| Compound | Symmetry | Method | Modulus of elasticity in shear [GPa] | Young's modulus of elasticity [GPa] |
|---|---|---|---|---|
| hexagonal titanium sulfide Ti2S3 | #194 | r²SCAN+rVV10 | 31 | 76 |
| triclinic bismuth zirconium telluride Bi6Zr9Te16 | #2 | r²SCAN+rVV10 | 11 | 29 |
| tetragonal CuMnTeO6 | #102 | r²SCAN+U | 73 | 195 |
| monoclinic potassium bismuth indium sulfide K2BiInS4 | #13 | r²SCAN+rVV10 | 27 | 68 |
| Mg4ZnS5 | P2/m | r²SCAN+rVV10 | 45 | 112 |
| rhombohedral cesium hafnium rhenium nitride CsHfReN4 | #166 | r²SCAN+rVV10 | 21 | 54 |
| hexagonal KTi2CO2 | #194 | r²SCAN | 108 | 265 |
| NaLa2OsO6 | P21/c | r²SCAN | 55 | 141 |
| orthorhombic lithium magnesium aluminum oxide LiMg2AlO4 | #26 | r²SCAN | 113 | 277 |
| monoclinic ordered Ba6Ga1.5Al0.5TeO12 | #6 | r²SCAN+rVV10 | 41 | 108 |
| monoclinic V-Ni compound VNi5 | #10 | r²SCAN | 91 | 241 |
| Ca6La14BeSn7O42 | R3 | r²SCAN | 55 | 141 |
| orthorhombic calcium cadmium oxide Ca3Cd2O5 | #71 | r²SCAN+rVV10 | 68 | 175 |
| tetragonal NaSbN2 | #122 | r²SCAN+rVV10 | 34 | 89 |
| tetragonal Ti-Au-Zn-Al compound Ti3Au2ZnAl6 | #123 | r²SCAN+rVV10 | 82 | 204 |
| hexagonal barium magnesium germanide Ba5Mg18Ge13 | #189 | r²SCAN | 38 | 91 |
| monoclinic N2O4 | #14 | r²SCAN+rVV10 | 7 | 18 |
| monoclinic rubidium indium rhenium oxide Rb2In3Re5O20 | #5 | r²SCAN | 7 | 18 |
| C14 Laves phase ScTc2 | P63/mmc | r²SCAN | 33 | 93 |
| orthorhombic RbBaSbO4 | #62 | r²SCAN | 13 | 35 |
| trigonal praseodymium neodymium fluoride PrNdF6 | #150 | r²SCAN | 52 | 136 |
| triclinic tungsten technetium arsenide W5TcAs12 | #2 | r²SCAN | 85 | 214 |
| orthorhombic mercury zinc telluride HgZn2Te3 | #44 | r²SCAN+rVV10 | 21 | 54 |
| orthorhombic scandium iron silicide ScFeSi | #62 | r²SCAN | 70 | 173 |